formula; symmetry; system; theory; result
TaTi2Mo5; I4/mmm; -; DFT-PBEsol; "lowest zone-center optical phonon frequency (negative if imaginary) 147.8 cm^-1; phonon-limited basal-plane resistivity at 300 K 9.748 uOhm cm; phonon resistivity ρph parallel to c at T = 300 K 9.463 uOhm cm; electron-phonon coupling constant λ 0.525; electron mean free path at 300 K 6.685 nm"
CsAcF4; P4/mmm; -; SevenNet-l3i5 (machine-learned potential); lowest zone-center optical phonon frequency (negative if imaginary) 51.06 cm^-1
In2GaAl2As5; I-4m2; -; PET-MAD-S 1.6 (machine-learned potential); "lowest zone-center optical phonon frequency (negative if imaginary) 49.33 cm^-1; Tr(κL)/3 at 300 K 17.76 W/(m·K); phonon thermal conductivity κph in the plane normal to c at 300 K 21.35 W/(m·K); directionally averaged lattice thermal conductivity at 300 K without isotope scattering 17.81 W/(m·K)"
RbK3Zn2As2H2; Pm; -2.4% [001] uniaxial strain; DFT-PBEsol; "lowest zone-center optical phonon frequency (negative if imaginary) 47.71 cm^-1; ⟨ε∞⟩ 6.032; mean long-wavelength refractive index 2.456"
MnIr2Al; Fm-3m; in the unit cell of MnCo2Al; vdW-DF2; lowest zone-center optical phonon frequency (negative if imaginary) 203.3 cm^-1
Si5Ge3Sn2; R3m; pressurized to 1 GPa; DFT-PBEsol; lowest zone-center optical phonon frequency (negative if imaginary) 38.27 cm^-1
YRh2NiB; P4/mmm; -; MACE-MPA-0 (machine-learned potential); lowest zone-center optical phonon frequency (negative if imaginary) 81.46 cm^-1
CH4; I-43m; -; vdW-DF-C09; lowest zone-center optical phonon frequency (negative if imaginary) 240.7 cm^-1
LuInSe2; R3m; (0001) in-plane biaxial strain of +0.5%; PET-MAD-S 1.6 (machine-learned potential); lowest zone-center optical phonon frequency (negative if imaginary) 42.35 cm^-1
Ag2HgSnSTe3; Cm; -; DFT (LDA); lowest zone-center optical phonon frequency (negative if imaginary) 24.45 cm^-1
ScMoN3; Ama2; -; PET-OMat-S (machine-learned potential); lowest zone-center optical phonon frequency (negative if imaginary) 97.33 cm^-1
In3AlP4; I-42m; -; DFT-PBEsol; "lowest zone-center optical phonon frequency (negative if imaginary) 71.98 cm^-1; Tr(κL)/3 at 300 K 33.22 W/(m·K); phonon thermal conductivity κph in the plane normal to c at 300 K 34.40 W/(m·K); lattice thermal conductivity in the c direction at 300 K 30.87 W/(m·K); directionally averaged lattice thermal conductivity at 300 K without isotope scattering 33.42 W/(m·K)"